Simulation summary

Ca2Zn4S5Te [P3] was studied in r²SCAN, where its volume equals 24.4 Å3/atom.
UCd2O5 [C2/c] (+3% (001) biaxial strain) was studied in LDA+SOC, where its computed minimum direct energy gap equals 1.679 eV.
Pt7Co [I4/mmm] was studied in r²SCAN (remark: not the ground state), where its computed band gap equals 0.00 eV.
In3AlGaPAs4 [C2] (-3% biaxial strain in the (100) plane) was studied in PBEsol, where its volume equals 24.6 Å3/atom.
Sr2ZrO2S2 [I4/mmm] was studied in TASK, where its hole effective mass mh* harmonically averaged over directions equals 0.594 m_e and its median optical excitation energy equals 8.358 eV.
Ga5P3As2 [C2] was studied in PBEsol, where its electron effective mass equals 0.08 m_e.
Within rev-vdW-DF2, In6TeSe2S3 [P3m1] (uniaxial strain ∥ [11-20]: -2%) is found to have a strain energy of 2.082 meV atom⁻¹ and a uniaxial stress (tension positive) of -1.139 GPa.
Within PBEsol, Rb2MgZn2S4 [C2/m] is found to have an incompressibility of 36 GPa.
Within r²SCAN, LuCuO2 [R-3m] is found to have a volume of 14.6 Å3/atom.
Within r²SCAN, Pb3HgTe4 [P1] is found to have an electron effective mass of 0.25 m_e.
Within HSE06, In5AlP4Sb2 [Cm] (uniaxial strain ∥ [010]: -1%) is found to have a computed band gap of 0.40 eV.
Nb2Mo5 [C2/m] was studied in PET-OMAD-S (machine-learned potential), where its softest optical mode frequency at q = 0 (negative if unstable) equals 131.5 cm^-1.
Zn2HgP6F6 [C2/m] was studied in vdW-DF-C09, where its volume equals 15.5 Å3/atom.
Within HSE06, Mg4SnO5 [I4] is found to have a computed minimum direct energy gap of 3.696 eV.
Mn3AlB4 [Pmmm] (-1% (001) biaxial strain) was studied in r²SCAN+rVV10 (remark: doubtful), where its strain energy equals 1.809 meV atom⁻¹ and its average in-plane stress (tensile positive) equals -3.609 GPa.
Within HSE06+BSE, Ba3SrMg2Si4O14 [Cm] (uniaxial strain ∥ [010]: +3%) is found to have a refractive index at 589 nm including excitonic effects of 1.750.
Within PBEsol, W2GaC [P63/mmc] is found to have a N(E) within ~0.2 eV of EF of 0.530 states/eV per atom.
Within AM05, CuZr [Pm-3m] (+4.5% uniaxial strain along [111], other dimensions held) is found to have a N(E) within ~0.2 eV of EF of 1.435 states/eV per atom and an average band velocity magnitude at EF of 2.852 10⁵ m/s.
In2Ga4TeS3Se2 [Cm] (applied [010]–[001] shear of +4.5%) was studied in r²SCAN+D3(BJ) (remark: doubtful), where its hole effective mass mh* harmonically averaged over directions equals 0.813 m_e.
Within r²SCAN, Pd8Ga6SnGe [R3] (+1% biaxial strain in the (0001) plane) is found to have a lattice parameter a of 7.082 Å, a c-axis lattice parameter of 17.14 Å, a crystal density of 9.780 g/cm³, a mean nearest-neighbour distance of 2.567 Å, a shortest center-to-vertex distance in the Pd coordination polyhedron of 2.540 Å and a strain along the (0001) plane normal of -0.908 %.
Within PET-OMat-S (machine-learned potential), HfVO4 [C2/m] (+2.4% (001) biaxial strain) is found to have a volume of 13.9 Å3/atom.
Within PBEsol, K3SbO4 [Imm2] is found to have a hole effective mass mh* harmonically averaged over directions of 3.156 m_e.
Ga2B2P3Sb [R3m] (+1.5% (0001) biaxial strain) was studied in LAK, where its electron effective mass equals 0.23 m_e.
SnVS3Se [Pm] was studied in rVV10, where its N(E) within ~0.2 eV of EF equals 0.486 states/eV per atom, its spin polarization P close to the Fermi level equals 51.55 % and its largest on-site spin moment equals 0.788 μ_B.